formula  space group  case  functional  remark  result  lab value
ReRh2  Cmcm  -1% equibiaxial strain in (010)  BEEF-vdW  -  mean atomic volume 14 Å³/atom  -
ZrTiMo2N2  Pm  -  DFT (PBEsol)  -  lowest zone-center optical phonon frequency (negative if imaginary) 142.0 cm^-1; electron-phonon coupling strength λ 0.475; average distance an electron travels between collisions at room temperature 4.086 nm  -
MgO  -  uniaxial strain ∥ [001]: -1%  evGW0@r²SCAN  -  computed lowest direct bandgap 8.236 eV  unstrained MgO (magnesia, Fm-3m): band gap 7.8 eV
Mo2AlRh  P4/mmm  -  BEEF-vdW  -  ΔHf -0.3 eV per atom  -
Na2InSbI3Br3  P1  -  MACE-MPA-0 (machine-learned potential)  -  GH 4.34 GPa; Young's modulus E in the Hill approximation 11.57 GPa; max. Γ phonon freq. (computed cell) 152.2 cm^-1; mixing energy relative to Na2InSbI6 and Na2InSbBr6 in the R3 structure 6.791 meV atom⁻¹; Poisson's ratio (Voigt–Reuss–Hill average) 0.331; speed of sound (longitudinal, polycrystalline) 2.131 km/s  -
BaSe2S  P-421m  uniaxial strain ∥ [100]: -1%  DFT (PBEsol)  -  mean atomic volume 26 Å³/atom  -
ZrVRu2  P4/mmm  -  DFT-LDA  without LO-TO splitting  top zone-centre optical mode 268 cm^-1  -
GaGeO3  P-31m  ε = -3.6% along [11-20], all other strain components zero  DFT (PBEsol)  -  computed VBM–CBM gap 2.6 eV  -
HgMgZnS3  Cm  -  MACE-MPA-0 (machine-learned potential)  -  GH 20.02 GPa; Young's modulus E in the Hill approximation 53.78 GPa; max. Γ phonon freq. (computed cell) 322.0 cm^-1; mixing energy relative to HgZn2S3 and HgMg2S3 in the R3m structure 4.631 meV atom⁻¹; Poisson's ratio (Voigt–Reuss–Hill average) 0.343; speed of sound (longitudinal, polycrystalline) 4.283 km/s  -
YTlSe2  P63/mmc  -  DFT (PBEsol)  -  lowest zone-center optical phonon frequency (negative if imaginary) 35.65 cm^-1; average ε∞ 8.632; directionally averaged lattice thermal conductivity κL at room temperature 1.619 W m-1 K-1; in-plane (⊥ c) lattice thermal conductivity at room temperature 1.882 W m-1 K-1; c-axis κ_lat at room temperature 1.092 W m-1 K-1; directionally averaged lattice thermal conductivity at room temperature without isotope scattering 1.624 W m-1 K-1  -
HfSiC2  Pmc21  -  r2SCAN meta-GGA  -  mean atomic volume 13 Å³/atom  -
Ca2SiF8  C2/m  -  HSE06+BSE  -  refractive index n at 589 nm with electron-hole interaction 1.516  -